Computed values

At the DFT-r2SCAN level, Ni3In (space group Pm-3m) shows a mean surface energy of the equilibrium morphology of 1.54 J/m2, a surface area fraction of the dominant form on the equilibrium crystal shape of 66 %, a flatness of the Wulff construction of 1, an elongation of the Wulff shape of 1, a sphericity of the Wulff shape of 0.93 and a formation energy of a 5 nm nanoparticle of 0.116 eV per atom. According to DFT-r2SCAN, Ti₄PN₂ (space group Cmcm) has a mean surface energy of the equilibrium morphology of 1.75 J/m2, a surface area fraction of the dominant form on the equilibrium crystal shape of 59 %, a flatness of the Wulff construction of 1.031, an elongation of the Wulff shape of 1.29, a sphericity of the Wulff shape of 0.88 and a formation energy of a 5 nm nanoparticle of -1.422 eV per atom. According to DFT-PBEsol, ZrNiGa (space group P-62m) has a mean surface energy of the equilibrium morphology of 2.06 J/m2, a flatness of the Wulff construction of 1.1, an elongation of the Wulff shape of 1, a sphericity of the Wulff shape of 0.96 and a formation energy of a 5 nm nanoparticle of -0.457 eV per atom. According to DFT-r2SCAN, GaCrO3 (space group R32) has a mean surface energy of the equilibrium morphology of 1.65 J/m2, a surface area fraction of the dominant form on the equilibrium crystal shape of 50 %, a flatness of the Wulff construction of 1.171, an elongation of the Wulff shape of 1, a sphericity of the Wulff shape of 0.92 and a formation energy of a 5 nm nanoparticle of -2.102 eV per atom. According to DFT-r2SCAN, GdRu₂Si (space group Cmcm) has a mean surface energy of the equilibrium morphology of 1.71 J/m2, a surface area fraction of the dominant form on the equilibrium crystal shape of 30 %, a flatness of the Wulff construction of 1.04, an elongation of the Wulff shape of 1.05, a sphericity of the Wulff shape of 0.95 and a formation energy of a 5 nm nanoparticle of -0.284 eV per atom. According to DFT-PBEsol, ThB12 (space group Fm-3m) (face: (1 0 0)) (remark: with most of the surface rearranged) has a mean surface energy of the equilibrium morphology of 2.94 J/m2, a flatness of the Wulff construction of 1, an elongation of the Wulff shape of 1, a sphericity of the Wulff shape of 0.98, a formation energy of a 5 nm nanoparticle of -0.081 eV per atom and a {100} Wulff area fraction of 1.1 %. According to DFT-r2SCAN, Sc₂Zr₃N₄ (space group C2/m) has a mean surface energy of the equilibrium morphology of 1.56 J/m2, a surface area fraction of the dominant form on the equilibrium crystal shape of 64 %, a flatness of the Wulff construction of 1.051, an elongation of the Wulff shape of 1.02, a sphericity of the Wulff shape of 0.83 and a formation energy of a 5 nm nanoparticle of -1.655 eV per atom. At the DFT (LDA) level, CaLa₃Te₄ (space group Cmmm) shows a mean surface energy of the equilibrium morphology of 0.52 J/m2, a surface area fraction of the dominant form on the equilibrium crystal shape of 67 %, a flatness of the Wulff construction of 1.01, an elongation of the Wulff shape of 1.02, a sphericity of the Wulff shape of 0.81 and a formation energy of a 5 nm nanoparticle of -1.468 eV per atom. According to DFT-PBEsol, BaTe₂O₆ (space group Cmcm) has a mean surface energy of the equilibrium morphology of 0.624 J/m2, a surface area fraction of the dominant form on the equilibrium crystal shape of 37 %, a flatness of the Wulff construction of 1.05, an elongation of the Wulff shape of 1.25, a sphericity of the Wulff shape of 0.92 and a formation energy of a 5 nm nanoparticle of -1.529 eV per atom. According to DFT-r2SCAN, wurtzite-derived Zn₃WN₄ has a mean surface energy of the equilibrium morphology of 1.17 J/m2 and a formation energy of a 5 nm nanoparticle of -0.295 eV per atom. According to DFT-r2SCAN, Ti₅VC₃ (space group C2/m) has a mean surface energy of the equilibrium morphology of 2.17 J/m2, a flatness of the Wulff construction of 1, an elongation of the Wulff shape of 1.01, a sphericity of the Wulff shape of 0.89 and a formation energy of a 5 nm nanoparticle of -0.453 eV per atom. At the r2SCAN+rVV10 level, ZrCoIn (space group P-62m) shows a mean surface energy of the equilibrium morphology of 1.89 J/m2, a surface area fraction of the dominant form on the equilibrium crystal shape of 37 %, a flatness of the Wulff construction of 1.03, an elongation of the Wulff shape of 1, a sphericity of the Wulff shape of 0.97 and a formation energy of a 5 nm nanoparticle of -0.062 eV per atom. According to DFT-r2SCAN, Co₂CuGe₂ (space group Pnma) has a mean surface energy of the equilibrium morphology of 1.27 J/m2, a surface area fraction of the dominant form on the equilibrium crystal shape of 37 %, a flatness of the Wulff construction of 1.04, an elongation of the Wulff shape of 1.217, a sphericity of the Wulff shape of 0.93 and a formation energy of a 5 nm nanoparticle of 0.175 eV per atom. According to DFT-r2SCAN, Ba₆Ga₂O₈(O₂) (space group I4/m) has a mean surface energy of the equilibrium morphology of 0.50 J/m2, a surface area fraction of the dominant form on the equilibrium crystal shape of 86 %, a flatness of the Wulff construction of 1, an elongation of the Wulff shape of 1.12, a sphericity of the Wulff shape of 0.87 and a formation energy of a 5 nm nanoparticle of -2.468 eV per atom. According to DFT-r2SCAN, Lu₂ZrO₅ (space group P-1) (face: (-1 2 1)) has a mean surface energy of the equilibrium morphology of 1.142 J/m2, a surface area fraction of the dominant form on the equilibrium crystal shape of 30 %, a flatness of the Wulff construction of 1.13, an elongation of the Wulff shape of 1.12, a sphericity of the Wulff shape of 0.86 and a formation energy of a 5 nm nanoparticle of -3.687 eV per atom. According to DFT-PBEsol, Na₂Ti₃O₇ (space group P2₁/m) has a mean surface energy of the equilibrium morphology of 0.58 J/m2, a surface area fraction of the dominant form on the equilibrium crystal shape of 39 %, a flatness of the Wulff construction of 1.41, an elongation of the Wulff shape of 1.21, a sphericity of the Wulff shape of 0.82 and a formation energy of a 5 nm nanoparticle of -2.767 eV per atom. According to DFT-r2SCAN, YZr2Ga (space group P4/mmm) (remark: with most of the surface rearranged) has a mean surface energy of the equilibrium morphology of 1.37 J/m2, a surface area fraction of the dominant form on the equilibrium crystal shape of 27 %, a flatness of the Wulff construction of 1.08, an elongation of the Wulff shape of 1, a sphericity of the Wulff shape of 0.97 and a formation energy of a 5 nm nanoparticle of 0.013 eV per atom. At the DFT-r2SCAN level, Sc₄Pd₂In₅ (space group Pbam) shows a mean surface energy of the equilibrium morphology of 1.02 J/m2, a surface area fraction of the dominant form on the equilibrium crystal shape of 21 %, a flatness of the Wulff construction of 1.147, an elongation of the Wulff shape of 1.06, a sphericity of the Wulff shape of 0.94 and a formation energy of a 5 nm nanoparticle of -0.469 eV per atom. At the optB86b-vdW level, PtTe₂ (space group P-3m1) shows a mean surface energy of the equilibrium morphology of 0.54 J/m2, a surface area fraction of the dominant form on the equilibrium crystal shape of 36 %, a flatness of the Wulff construction of 2.299, an elongation of the Wulff shape of 1, a sphericity of the Wulff shape of 0.82 and a formation energy of a 5 nm nanoparticle of -0.252 eV per atom. According to r2SCAN+U, La₂MgNiO₆ (space group C2/m) has a mean surface energy of the equilibrium morphology of 1.46 J/m2, a surface area fraction of the dominant form on the equilibrium crystal shape of 34 %, a flatness of the Wulff construction of 1.13, an elongation of the Wulff shape of 1.01, a sphericity of the Wulff shape of 0.93 and a formation energy of a 5 nm nanoparticle of -2.694 eV per atom. According to DFT-PBEsol, ScHf₂N₃ (space group P-3m1) has a mean surface energy of the equilibrium morphology of 1.656 J/m2, a surface area fraction of the dominant form on the equilibrium crystal shape of 100 %, a flatness of the Wulff construction of 1, an elongation of the Wulff shape of 1, a sphericity of the Wulff shape of 0.81 and a formation energy of a 5 nm nanoparticle of -1.823 eV per atom. At the r2SCAN+U level, K₂Ni₃F₈ (space group R-3m) shows a mean surface energy of the equilibrium morphology of 0.48 J/m2, a surface area fraction of the dominant form on the equilibrium crystal shape of 35 %, a flatness of the Wulff construction of 1.51, an elongation of the Wulff shape of 1, a sphericity of the Wulff shape of 0.902 and a formation energy of a 5 nm nanoparticle of -2.460 eV per atom. According to DFT-r2SCAN, LaTaO₄ (space group C2/c) has a mean surface energy of the equilibrium morphology of 0.951 J/m2, a surface area fraction of the dominant form on the equilibrium crystal shape of 29 %, a flatness of the Wulff construction of 1.46, an elongation of the Wulff shape of 1.06, a sphericity of the Wulff shape of 0.91 and a formation energy of a 5 nm nanoparticle of -3.409 eV per atom. At the DFT-r2SCAN level, ZrGeO₄ (space group I4₁/amd) shows a mean surface energy of the equilibrium morphology of 1.184 J/m2, a surface area fraction of the dominant form on the equilibrium crystal shape of 54 %, a flatness of the Wulff construction of 1, an elongation of the Wulff shape of 1.61, a sphericity of the Wulff shape of 0.87 and a formation energy of a 5 nm nanoparticle of -2.660 eV per atom. According to DFT-r2SCAN, Sc4TaN5 (space group R-3m) has a mean surface energy of the equilibrium morphology of 1.422 J/m2, a surface area fraction of the dominant form on the equilibrium crystal shape of 100 %, a flatness of the Wulff construction of 1, an elongation of the Wulff shape of 1, a sphericity of the Wulff shape of 0.81 and a formation energy of a 5 nm nanoparticle of -1.860 eV per atom. According to DFT-r2SCAN, Cs₂Bi₂O₅ (space group Imma) (remark: with most of the surface rearranged) has a mean surface energy of the equilibrium morphology of 0.29 J/m2, a surface area fraction of the dominant form on the equilibrium crystal shape of 32 % and a flatness of the Wulff construction of 1.18. According to DFT-r2SCAN, Ni₂MnTe₃ (space group P6₃/mmc) (remark: with most of the surface rearranged) has a mean surface energy of the equilibrium morphology of 0.19 J/m2, a surface area fraction of the dominant form on the equilibrium crystal shape of 68 %, a flatness of the Wulff construction of 4.722, an elongation of the Wulff shape of 1 and a formation energy of a 5 nm nanoparticle of -0.204 eV per atom. According to DFT-r2SCAN, FePd₇ (space group Fm-3m) has a mean surface energy of the equilibrium morphology of 1.652 J/m2, a surface area fraction of the dominant form on the equilibrium crystal shape of 50 %, a flatness of the Wulff construction of 1, an elongation of the Wulff shape of 1, a sphericity of the Wulff shape of 0.95 and a formation energy of a 5 nm nanoparticle of 0.118 eV per atom. According to DFT-r2SCAN, Zr2CdIn (space group P4/mmm) has a mean surface energy of the equilibrium morphology of 1.50 J/m2, a surface area fraction of the dominant form on the equilibrium crystal shape of 46.7 %, a flatness of the Wulff construction of 1, an elongation of the Wulff shape of 1.1, a sphericity of the Wulff shape of 0.95 and a formation energy of a 5 nm nanoparticle of -0.046 eV per atom. At the DFT-PBEsol level, B2 ScRu (space group Pm-3m) (remark: with most of the surface rearranged) shows a mean surface energy of the equilibrium morphology of 2.08 J/m2, a flatness of the Wulff construction of 1, an elongation of the Wulff shape of 1, a sphericity of the Wulff shape of 0.97 and a formation energy of a 5 nm nanoparticle of -0.239 eV per atom. According to DFT-r2SCAN, CsGaS2-mC16 (space group C2/c) has a mean surface energy of the equilibrium morphology of 0.16 J/m2, a surface area fraction of the dominant form on the equilibrium crystal shape of 40 %, a flatness of the Wulff construction of 1.22, an elongation of the Wulff shape of 3.34, a sphericity of the Wulff shape of 0.76 and a formation energy of a 5 nm nanoparticle of -1.200 eV per atom. According to DFT-r2SCAN, ZrNiAu (space group Pnma) has a mean surface energy of the equilibrium morphology of 1.68 J/m2, a surface area fraction of the dominant form on the equilibrium crystal shape of 24 %, a flatness of the Wulff construction of 1.08, an elongation of the Wulff shape of 1.05, a sphericity of the Wulff shape of 0.95 and a formation energy of a 5 nm nanoparticle of -0.281 eV per atom.